Computed values

Formula & Symmetry & Case & Functional & Remark & Result \\
\hline
SrSbS4 & P-1 & +1.5% biaxial strain in the (001) plane & r2SCAN meta-GGA & - & direction-averaged hole mass m$_h$ (harmonic mean) 1.351 m0; strain energy per atom 1.142 meV per atom; avg. in-plane stress (+ = tension) 0.482 GPa \\
4H-GeC & No. 186 & -1.5% uniaxial strain parallel to [0001] & DFT-LDA & - & direction-averaged hole mass m$_h$ (harmonic mean) 0.424 m0 \\
CsK$_2$InBr$_4$ & No. 139 & pressurized to 4 GPa & r2SCAN-L & - & direction-averaged hole mass m$_h$ (harmonic mean) 0.361 m0 \\
Sr$_2$OTe & No. 129 & - & OFR2 & - & direction-averaged hole mass m$_h$ (harmonic mean) 0.692 m0 \\
orthorhombic Ta$_3$N$_5$ & - & +4.5% [001]/[010] shear strain & r2SCAN meta-GGA & doubtful & direction-averaged hole mass m$_h$ (harmonic mean) 0.574 m0 \\
LaAuSe$_2$ & No. 7 & - & optPBE-vdW & - & direction-averaged hole mass m$_h$ (harmonic mean) 0.871 m0 \\
LuTiTaO6 & P-31c & - & DFT (PBEsol) & - & direction-averaged hole mass m$_h$ (harmonic mean) 1.590 m0; G$_{Hill}$ 84.13 GPa; isotropic Young's modulus in the Voigt–Reuss–Hill (VRH) scheme 217.1 GPa; C$_{11}$ 337.5 GPa; C$_{12}$ 153.2 GPa \\
Al$_4$ZrTiO$_{10}$ & No. 38 & - & DFT-LDA & - & direction-averaged hole mass m$_h$ (harmonic mean) 1.078 m0 \\
RbHg2ScTe4 & I222 & - & MGGAC & - & direction-averaged hole mass m$_h$ (harmonic mean) 1.319 m0 \\
ordered Bi$_{2}$S$_{0.5}$Se$_{0.5}$Te$_{2}$ & Cm & - & optB88-vdW & - & direction-averaged hole mass m$_h$ (harmonic mean) 0.175 m0 \\
CdMnTe$_2$ & No. 8 & ε$_{biax}$ = +2% in the (001) plane & r2SCAN meta-GGA & - & direction-averaged hole mass m$_h$ (harmonic mean) 0.369 m0; largest on-site spin moment 4.402 μ_B; strain energy per atom 5.559 meV per atom; avg. in-plane stress (+ = tension) 1.353 GPa \\
Rb$_2$ZnSnTe$_4$ & No. 121 & - & AK13 & - & direction-averaged hole mass m$_h$ (harmonic mean) 1.008 m0 \\
Sc3SbSe2Te4 & Pm & - & r2SCAN+D3(BJ) & doubtful & direction-averaged hole mass m$_h$ (harmonic mean) 0.797 m0 \\
rhombohedral S & - & ε$_{biax}$ = +0.75% in the (0001) plane & HSE06+D3 & doubtful & direction-averaged hole mass m$_h$ (harmonic mean) 2.908 m0 \\
Sr$_2$ZrHfO$_6$ & No. 12 & - & DFT (PBEsol) & doubtful & direction-averaged hole mass m$_h$ (harmonic mean) 2.287 m0 \\
Ba$_4$Au$_2$SbP & No. 10 & - & DFT (PBEsol) & - & direction-averaged hole mass m$_h$ (harmonic mean) 0.205 m0; G$_{Hill}$ 10.18 GPa; isotropic Young's modulus in the Voigt–Reuss–Hill (VRH) scheme 26.22 GPa; Poisson's ratio ν$_H$ in the Hill approximation 0.288; isotropic aggregate V$_P$ 2.338 km/s \\
Rb$_3$SbF$_6$ & No. 146 & - & r2SCAN meta-GGA & doubtful & direction-averaged hole mass m$_h$ (harmonic mean) 7.010 m0 \\
Ga$_2$CS & No. 122 & fixed Al$_2$CS cell & MS2 & - & direction-averaged hole mass m$_h$ (harmonic mean) 0.343 m0 \\
Na$_2$AuGaF$_6$ & No. 12 & biaxially strained by +1% in the (100) plane, cell otherwise fixed & r2SCAN meta-GGA & doubtful & direction-averaged hole mass m$_h$ (harmonic mean) 5.141 m0 \\
C5H9Br4Hg2NO2 & P1 & on the lattice of C5H9Cl4Hg2NO2 & GAM & - & direction-averaged hole mass m$_h$ (harmonic mean) 1.418 m0 \\
SiN$_2$ & No. 205 & +2.4% uniaxial strain parallel to [001] & HSE06 hybrid DFT & doubtful & direction-averaged hole mass m$_h$ (harmonic mean) 0.664 m0 \\
TaCoSi & No. 216 & - & LDA (VWN) & - & direction-averaged hole mass m$_h$ (harmonic mean) 0.653 m0 \\
Ge$_2$N$_2$O & No. 36 & +2% uniaxial strain parallel to [010] & mBJ & doubtful & direction-averaged hole mass m$_h$ (harmonic mean) 1.764 m0 \\
ZrTiO4 & I41md & at 6 GPa & revTPSS & - & direction-averaged hole mass m$_h$ (harmonic mean) 1.933 m0 \\
MgCu$_2$SiSe$_4$ & No. 31 & ε = +1% along [010], all other strain components zero & DFT (PBEsol) & - & direction-averaged hole mass m$_h$ (harmonic mean) 0.374 m0; strain energy per atom 0.590 meV per atom; tension-positive uniaxial stress 0.954 GPa \\
Ba3Ga2O6 & I4/mmm & at 5 GPa & SCAN & - & direction-averaged hole mass m$_h$ (harmonic mean) 1.186 m0 \\
Be$_2$CdSe$_3$ & No. 9 & - & DFT (PBEsol) & - & direction-averaged hole mass m$_h$ (harmonic mean) 0.403 m0 \\
C$_{14}$H$_{14}$N$_4$O$_4$ & No. 2 & pressurized to 2 GPa & rVV10 & doubtful & direction-averaged hole mass m$_h$ (harmonic mean) 7.819 m0 \\
Sn$_3$O$_4$ & No. 14 & -0.75% uniaxial strain parallel to [001] & LAK & - & direction-averaged hole mass m$_h$ (harmonic mean) 2.364 m0 \\
C$_7$BrF$_4$N & No. 33 & pressurized to 3 GPa & r2SCAN+D3(BJ)+SOC & - & direction-averaged hole mass m$_h$ (harmonic mean) 1.967 m0 \\
C$_2$H$_{16}$Ga$_9$N & No. 4 & - & PBEsol+D3(BJ) & doubtful & direction-averaged hole mass m$_h$ (harmonic mean) 1.311 m0 \\
C$_4$H$_8$N$_{10}$O$_8$ & No. 2 & - & r2SCAN meta-GGA & doubtful & direction-averaged hole mass m$_h$ (harmonic mean) 6.772 m0 \\